compound & space group & case & functional & result \\
\hline
hexagonal ordered In$_{0.75}$Ga$_{0.25}$N & P6$_{3}$mc & (10$\bar{1}$0) in-plane biaxial strain of +2% & DFT-LDA & energy relative to the unstrained cell 8.914 meV/atom; mean in-plane stress, positive in tension 5.177 GPa \\
LiZnPO4 & I-4 & -1% uniaxial strain along [001] & PET-OMat-S (machine-learned potential) & energy relative to the unstrained cell 0.165 meV/atom; uniaxial stress, positive in tension -0.404 GPa \\
KMgP & P4/nmm & -4.5% biaxial strain in the (110) plane & PET-OMat-S+D3(BJ) (machine-learned potential) & energy relative to the unstrained cell 28.57 meV/atom; mean in-plane stress, positive in tension -4.704 GPa \\
Sn5Ge3 & P-43m & +1.2% biaxial strain in the (001) plane & MACE-MPA-0 (machine-learned potential) & energy relative to the unstrained cell 1.120 meV/atom; mean in-plane stress, positive in tension 0.486 GPa \\